Calculated properties

Formula & Space group & Case & Theory & Remark & E_f [eV] \\
\hline
Ba2Ti5O9 & P4/mmm & neutral Ti vacancy (6-fold site), 32-atom cell, from the pure elements & HSE & doubtful: it includes the strain energy of another functional's geometry & 7.19 \\
NbAlSrO5 & C2/c & neutral interstitial Sr, 32-atom cell, chemical potentials of the pure elements & r2SCAN+D3(BJ)-ATM & - & 0.93 \\
MnFe5Co6 & Immm & neutral Fe vacancy (site 2 of 3), 24-atom cell, from the pure elements & GGA-PBEsol & - & 2.07 \\
RhPdCaGe2 & I-4m2 & neutral interstitial Ca, 25-atom cell, chemical potentials of the pure elements & PET-OMat-S (machine-learned potential) & - & 3.55 \\